{"compound": "WMoSeTe3", "space_group": "P3m1", "method": "DFT-HSE06", "calculated largest energy gap near the Fermi level [eV]": 1.074, "calculated energy separation between the highest filled and lowest empty states [eV]": 1.074}
{"compound": "LiFeSSe", "space_group": "P3m1", "method": "PET-OMat-S (machine-learned potential)", "remark": "without LO-TO splitting", "maximum zone-center phonon frequency (no LO-TO splitting) [cm^-1]": 331}
{"compound": "HfZrCN", "space_group": "R3m", "system": "(11-20) surface, 9.7 Å film", "method": "DFT-PBE", "remark": "doubtful", "density of states within about 0.2 eV of the Fermi energy [states/eV per atom]": 0.356}
{"compound": "CsRbBrI", "space_group": "I4/mmm", "method": "PET-OMat-S (machine-learned potential)", "formation energy from the elements [eV per atom]": -1.71}
{"compound": "tistarite (Ti2O3)", "system": "(0001) surface plane, 9.3 Å slab", "expt.": "Ti2O3 (R-3c): work function = 3.9 eV (single crystal, (10-12) face, UHV cleaved)", "method": "DFT-PBE", "work function [eV]": 3.19}
{"compound": "In(0001) surface", "space_group": "P63/mmc", "system": "8.1 Å slab", "expt.": "In (I4/mmm): mean surface energy = 0.674 J/m² (high temperature, near melting point)", "method": "rSCAN", "remark": "doubtful: it includes the strain energy of another functional's geometry", "surface energy σ [J m-2]": 0.29}
{"compound": "NaFeAs(100) surface", "space_group": "P4/nmm", "system": "3.9 Å slab", "method": "PET-MAD-S 1.6 (machine-learned potential)", "surface energy σ [J m-2]": 1.08}
{"compound": "AgTcO4(001) surface", "space_group": "I41/a", "system": "8.3 Å slab", "method": "DFT-PBE", "EA [eV]": 5.74}
{"compound": "CuNi3Sn2(001) surface", "space_group": "Immm", "system": "19.1 Å slab", "method": "DFT-PBE", "density of states within about 0.2 eV of the Fermi energy [states/eV per atom]": 0.667}
{"compound": "phenacite-type Ge3N4(0001) surface", "system": "4.6 Å slab", "method": "DFT-PBEsol", "ionization energy [eV]": 6.14}
{"compound": "KCu4Se3", "space_group": "P4/mmm", "system": "neutral copper monovacancy, periodic cell with 32 atoms", "method": "DFT-r2SCAN", "density of states within about 0.4 eV of the Fermi energy [states/eV per atom]": 0.538}
{"compound": "K4ZnP2(11-20) surface", "space_group": "R-3m", "system": "5.6 Å slab", "method": "DFT-r2SCAN", "ionization energy [eV]": 1.95}
{"compound": "NbAs", "space_group": "I41md", "method": "SCAN", "remark": "doubtful: it includes the strain energy of another functional's geometry", "formation energy from the elements [eV per atom]": -0.76}
{"compound": "YThNi4B4C2", "space_group": "Cmmm", "method": "DFT-PBEsol", "calculated bandgap energy [eV]": 0.00}
{"compound": "Si3GeC2(010) surface", "space_group": "Cc", "system": "15.2 Å slab", "method": "PBE+D3", "work function [eV]": 4.80}
{"compound": "galena (PbS)", "system": "neutral lithium interstitial, lead-rich, 32 atoms/cell", "method": "DFT-PBEsol", "defect formation energy [eV]": -0.43}
{"compound": "A15 Ti3Hg", "space_group": "Pm-3n", "system": "neutral mercury-on-titanium antisite defect, periodic cell with 32 atoms", "method": "DFT-PBE", "density of states within about 0.4 eV of the Fermi energy [states/eV per atom]": 1.193}
{"compound": "GeSi5N8", "space_group": "Pm", "method": "DFT-PBE", "a-axis lattice constant [angstrom]": 7.723, "b [angstrom]": 2.957, "lattice constant c [angstrom]": 7.746}
{"compound": "In3GaAlP5", "space_group": "Imm2", "method": "DFT-r2SCAN", "remark": "doubtful: it includes the strain energy of another functional's geometry", "formation energy from the elements [eV per atom]": -0.45}
{"compound": "W4TeS3Se4", "space_group": "Pm", "method": "PET-OMAD-S (machine-learned potential)", "remark": "doubtful: it includes the strain energy of another functional's geometry", "mixing enthalpy with respect to Pm WSSe and Pm WTeSe [meV atom⁻¹]": 0.417}
{"compound": "FePSe3", "space_group": "R-3", "system": "2D sheet, N = 2 layers", "method": "DFT (LDA)", "remark": "doubtful", "EA [eV]": 5.00}
{"compound": "LiCuIn2Te4", "space_group": "I-4", "method": "DFT-PBE", "remark": "doubtful: it includes the strain energy of another functional's geometry", "mixing enthalpy with respect to I-42d CuInTe2 and I-42d LiInTe2 [meV atom⁻¹]": 4.132}
{"compound": "HfTa2Si6", "system": "(001)-cut slab, ~13 Å slab cut parallel to {0001} of the hexagonal parent structure, with V occupying the outermost Si sites", "method": "DFT-PBE", "DOS spin polarization near E_F [%]": -12.54, "largest local spin magnetic moment μ_spin [μB]": 0.741}
{"compound": "AgPdMn2As2(001) surface", "space_group": "P-4m2", "system": "19.5 Å slab", "method": "PET-OMat-S (machine-learned potential)", "remark": "not the ground state", "surface energy σ [J m-2]": 0.54}